Computed values

monoclinic Hf₃N₄ (hafnium(IV) nitride) in No. 12 | HSE06 with spin–orbit coupling | undoped Seebeck coefficient (900 K) -219 μV/K
trigonal Bi₂Sn₅S₈ in No. 164 | HSE06 with spin–orbit coupling | undoped Seebeck coefficient (300 K) 72 μV/K | undoped Seebeck coefficient (600 K) 74 μV/K | undoped Seebeck coefficient (900 K) 67 μV/K
orthorhombic CuAsS₂ in No. 62 | r²SCAN with spin–orbit coupling (remark: The undoped crystal's own electrons and holes change the coefficient by 10 μV/K or more up to 10¹⁹ per cm³ at 600 K and up to 10²⁰ at 900 K, and the second set's often at heavier doping and lower temperature too. Those values, of which some even have their sign reversed, hang on the gap, and on giving electrons and holes the same relaxation time. r2SCAN usually makes a gap too narrow. HSE06 gives these bands a gap of 1.15 eV) | undoped Seebeck coefficient (300 K) -354 μV/K | undoped Seebeck coefficient (600 K) -265 μV/K | undoped Seebeck coefficient (900 K) -214 μV/K
monoclinic TeSe₂ in No. 5 | HSE06 with spin–orbit coupling | undoped Seebeck coefficient (best conducting, 600 K) -62 μV/K | undoped Seebeck coefficient (best conducting, 900 K) 74 μV/K | undoped Seebeck coefficient (second, 600 K) -153 μV/K | undoped Seebeck coefficient (second, 900 K) -34 μV/K | undoped Seebeck coefficient (third, 600 K) -172 μV/K | undoped Seebeck coefficient (third, 900 K) -45 μV/K